r²SCAN run on zinc-blende GeSi (F-43m), Pb on Ge's site, ordered model, neutral finished: d_Pb–Si (4 nearest Si) = 2.58 angstrom, radial force constant k_r between Pb and each of its 4 nearest Si neighbours = 7.3 eV/Å²